Simulation summary

HISS gives a neutral Si-on-Ti antisite (SiTi) (next to 3 Ni, 7 Si and 2 Ti) in HfTi3Ni3Si5 in Pm, monoclinic (periodic cell with 24 atoms) (remark: doubtful: a label or description may not fit the structure that was computed) a D(E) averaged from about 0.4 eV below to about 0.4 eV above EF of 0.369 states/eV per atom. SOGGA gives a neutral Al-on-In antisite in La6In2Al in P31m (27-atom cell) a D(E) averaged from about 0.4 eV below to about 0.4 eV above EF of 1.262 states/eV per atom. GGA-PBEsol gives a Cu-for-Ru substitution (CuRu) in Ru3Rh in P6_3/mmc, hexagonal (sublattice concentration 1/18) a D(E) averaged from about 0.4 eV below to about 0.4 eV above EF of 0.923 states/eV per atom. optPBE-vdW gives the neutral Ru vacancy (VRu) (site 4 of 4) in Ru4IrNiAl6 in P4mm, tetragonal (periodic cell with 48 atoms) a D(E) averaged from about 0.4 eV below to about 0.4 eV above EF of 0.517 states/eV per atom. LDA gives Ca2Hf3ZrIr4 in C222 a D(E) averaged from about 0.4 eV below to about 0.4 eV above EF of 0.596 states/eV per atom and a mixing enthalpy with respect to I4/mmm CaHf2Ir2 and I4/mmm CaZr2Ir2 of 0.800 meV/atom. AM05 gives an Al-for-Ta substitution (AlTa) in AlB2-type tantalum diboride in P6/mmm, hexagonal (25% Al-doped) a D(E) averaged from about 0.4 eV below to about 0.4 eV above EF of 0.277 states/eV per atom. HISS+SOC predicts that the neutral Ge self-interstitial (Ge_i) in La4Ge3 in I-43d, cubic (periodic cell with 28 atoms) has a D(E) averaged from about 0.4 eV below to about 0.4 eV above EF of 0.276 states/eV per atom. GGA-PBEsol predicts that a Zn-for-Cu substitution (ZnCu) in MgPd2Cu in C2/m, monoclinic (sublattice concentration 1/8) has a D(E) averaged from about 0.4 eV below to about 0.4 eV above EF of 0.242 states/eV per atom.